amorphous SiO2 with 4.1 OH per nm², surface O atom (bonded to Si, and to N of the adsorbate; 0.4 Å below the adsorbate-free surface's top heavy atom) beside reacted NH (turned into NH2 (with H from the slab, on O)), coverage 0.69 per nm² by r2SCAN ΔSCF on r2SCAN+rVV10 geometries (remark: its lab check passed, but had no case like this; one small patch, and a learned potential made the glass; the surface is metastable, as it has a lower form; other products may be lower) -> O 1s core ionization energy (relative to the vacuum level of the surface with no adsorbate, calibrated using one experimental peak) 538.96 eV, O 1s binding energy shift relative to the substrate peak 0.75 eV, initial-state component of the O 1s binding energy shift with respect to the substrate line 0.57 eV, final-state term of ΔEB(O 1s) relative to the substrate peak 0.18 eV